amorphous Pd<sub>80</sub>Si<sub>20</sub> with one Pd atom replaced by Ti (averaged over sites) was studied in RPBE on r²SCAN geometries (remark: not checked against measurements; a learned potential made the glass; sites were chosen for an easy hop of the host's atom), where its binding energy to a neighboring Pd vacancy (positive = attractive) equals -0.14 eV and its ΔE‡ for the hop into a neighboring Pd vacancy equals 0.39 eV.